Simulation summary

Ti(N(CH3)2)2Cl2 adsorbed on Si-terminated C54-TiSi2(111) precovered with 13.9 H per nm², 1.36 nm² cell by RPBE//rev-vdW-DF2 (remark: the same calculation in rev-vdW-DF2 missed its lab check on clean surfaces; the surface itself rearranges; may include a further rebuilding of the surface; it binds differently on the clean surface) => adsorption energy relative to that on the clean surface (positive = destabilized) 0.26 eV